DFT results

r²SCAN+rVV10 run on KErTe2 (R-3m) finished: ΔE(VB1–VB2) = 0.00 eV